{"formula": "TiN", "sg": "Fm-3m", "case": "adsorbed atomic Cu on the (100) surface, unreconstructed, with the step along [010], on the vicinal (501) surface with terraces 10.5 Å wide, one Cu per 8.4 Å of step, with Cu in the terrace's middle, bonded to 1 N of the terrace and 3 Ti of the terrace", "xc": "DFT (PBEsol)", "remark": "converged only to about 0.04 eV", "work function minus that of the bare surface [eV]": 0.64}
{"formula": "hafnium disilicide", "sg": "Cmcm, #63", "case": "free-standing (001) slab, 0.73 nm thick,, thickness of 4 atomic planes", "xc": "PBEsol + non-self-consistent spin-orbit coupling on rescaled r2SCAN geometries", "N(EF) [states/(eV atom)]": 0.360}
{"formula": "reaction 9 MoO2Br2(g) + 13 SiCl4(g) + 26 H2(g) → Mo3Si(s) + 6 MoOBr3(g) + 12 SiO(g) + 52 HCl(g)", "xc": "rev-vdW-DF2", "remark": "this method missed its lab check, putting depositions too far uphill", "reaction energy (electronic) [eV]": 56.84, "free energy change of the reaction at 200 °C, 1 bar of each gas [eV]": 38.45, "free energy change of the reaction at 300 °C, 1 bar of each gas [eV]": 34.68, "free energy change of the reaction at 400 °C, 1 bar of each gas [eV]": 30.97}
{"formula": "amorphous Ga-Zn oxide (Ga:Zn = 5:1)", "case": "Ga atom (with a share of the trapped electrons; neighbours O at 1.89, 1.93 and 2.00 Å; nearest metal Zn at 2.45 Å; 3.59 Å from the defect) at interstitial H (charge -1; as a hydroxyl; nearest metals Ga at 2.3 Å, Ga at 2.6 Å, Ga at 2.7 Å, Zn at 3.0 Å and Ga at 3.2 Å)", "xc": "DFT (r2SCAN)", "remark": "a learned potential made the glass; metals trap two of the electrons; includes a lasting rearrangement of the glass", "change in s-orbital occupation in the atomic sphere relative to the same atom in the defect-free structure": 0.13}
{"formula": "sapphire (alumina)", "case": "Os_Al center, charge -2, spin 1/2, about C1 symmetry, nucleus: Al with 6 O at 1.79 to 2.15 Å, 2.59 Å from the atom with the most spin", "xc": "DD-PBE0 on HSE06 geometries", "remark": "this charge is never the stable one; the isotropic part lacks core polarization", "²⁷Al isotropic hyperfine coupling constant [MHz]": 22.0, "axial part b of the aluminum-27 hyperfine interaction (A∥ = A_iso + 2b) [MHz]": 2.62}
{"formula": "non-crystalline Ga-Zn oxide of metal composition Ga:Zn = 1:1", "case": "Zn atom (bonded to 5 O at 1.89 to 2.47 Å), sample 8, generated by quenching, no defect introduced", "xc": "LAK on r2SCAN geometries", "remark": "such values missed their lab check; a learned potential made the glass; the sign means little, as η is near 1", "C_Q(⁶⁷Zn) [MHz]": -18.3}
{"formula": "non-crystalline In-Ga oxide of metal composition In:Ga = 3:1", "case": "O atom (bonded to 4 In; 3.75 Å from the defect) at interstitial H (charge +1; as a hydroxyl; nearest metals In at 2.4 Å, In at 2.6 Å, Ga at 2.8 Å, In at 2.8 Å and In at 3.0 Å)", "xc": "LAK on r2SCAN geometries", "remark": "such values missed their lab check; a learned potential made the glass; includes a lasting rearrangement of the glass", "¹⁷O quadrupolar coupling constant C_Q [MHz]": -1.27}
{"formula": "ZrO2:Er (Pca2₁, 6.25% cation-site substitution, 1.56% of O sites vacant for charge balance)", "case": "(111) thin film, in-plane biaxial strain -2%, one Zr30Er2O63 quasirandom supercell, homogeneous ferroelectric switching with the path passing through the tetragonal polymorph", "xc": "r2SCAN+rVV10", "mean anion displacement between the two polarization states, relative to the cations [Å]": 0.547, "mean effective charge of an anion over its switching displacement [e]": -1.98}
{"formula": "bare Si(100), with buckled dimers (p(2×2))", "case": "surface Si atom (bonded to 3 Si, and to Cl of the adsorbate; 0.4 Å below the adsorbate-free surface's top heavy atom) beside reacted MoO2Cl2 (split into ClMoO2 (on Si) and Cl (on Si)), coverage 0.85 per nm²", "xc": "HSE06 ΔSCF on r2SCAN+rVV10 geometries", "remark": "its lab check passed, but had no case like this; other products may be lower", "Si 2p3/2 BE (vs. E_vac of the adsorbate-free surface, one-point calibration to experiment) [eV]": 105.13, "Si 2p3/2 core-level shift with respect to the substrate line [eV]": 0.84}
{"formula": "Cl at the W(001)/TiN(001) coincidence interface", "case": "A = 0.80 nm² per solute, coincidence lattice of 8:9 surface meshes, azimuthal rotation 45°, TiN strained by -0.2% and -0.2%", "xc": "DFT (PBEsol)", "remark": "not checked against measurements; an idealized interface, with no sites tried inside the TiN", "energy change on moving the solute from a substitutional site in bulk W to the most stable segregation site [eV]": -3.72}
{"formula": "amorphous InGaZnO4 with 6.9 OH per nm²", "case": "reaction O-H* + O-GaEt2* → (O)2GaEt* + C2H6 (later ligand exchange; following O-H* + GaEt3 → O-GaEt2* + C2H6; the grafted Ga is bonded to two O of the surface), 1.16 nm² cell", "xc": "r2SCAN+rVV10", "remark": "this method missed its lab check on barriers; a higher saddle may lie on the way; a lower path may exist; one patch of a glass that a learned potential made", "reaction barrier [eV]": 1.64, "reverse barrier from the adsorbed products [eV]": 0.76}
{"formula": "monoclinic hafnium oxide", "case": "Ta_Hf-S_O associate, +1 charge state, on the oxygen site with 3 hafnium neighbors between 2.04 and 2.14 Å", "xc": "DFT (r2SCAN)", "Bader charge of one O atom 4.9 Å from the defect center [e]": -1.34}
{"formula": "HCO adsorbed on Ru(0001) precovered with 9.8 O per nm²", "case": "1.02 nm² cell", "xc": "optB88-vdW//rev-vdW-DF2", "remark": "the same calculation in rev-vdW-DF2 missed its lab check on clean surfaces; an adsorbed state may be short-lived", "adsorption energy penalty vs. the clean surface (positive = weaker binding) [eV]": 0.51}
{"formula": "interstitial O near the interface of amorphous HfO2 on amorphous SiO2", "case": "5.3 Å into the amorphous HfO2 from interface 1, bonded to 2 O at charge +2, bonded to 3 Hf at charge -2", "xc": "hybrid DFT (HSE06)", "remark": "one site in one model; the defect moves or rebonds away from this site; not converged with the cell's size; this method missed its lab check", "effective U for charge state +1 [eV]": -0.51, "effective U for charge state 0 [eV]": 1.39, "effective U for charge state -1 [eV]": -1.05}
{"formula": "bare (10-10) surface of AlN", "case": "ordered monolayer of the carboxylic acid C12H24O3 (R-COOH → RCOO* + H*, R = 11-hydroxyundecyl, H* on a surface anion), surface density 4.32 molecules per nm², 2 in each cell", "xc": "rev-vdW-DF2", "remark": "this kind of calculation missed its lab check", "monolayer thickness d between the uppermost atoms of the uncoated substrate and of the molecules, neglecting H [Å]": 13.9}
{"formula": "α-quartz SiO2(10-10) surface with 7.6 vicinal Si-OH groups per nm²", "case": "etch step (*O)3SiF + HF(g) + NH3(g) → (*O)2SiF2 + *OH + NH3(g) (HF breaking the Si-O back bond, with NH3 as the proton's relay), lateral cell size: 1.31 nm²", "xc": "HSE06-D3(BJ)//r2SCAN+rVV10 with a ωB97M-V cluster correction", "remark": "r2SCAN+rVV10 missed its lab check on barriers; a better way to the gas may need less; a higher saddle may lie on the way; a proton is already shared or passed in the adsorbed state; the reference surface relaxed to a lower form", "overall energy barrier (largest increase from any state to a subsequent one, including desorption) [eV]": 2.08}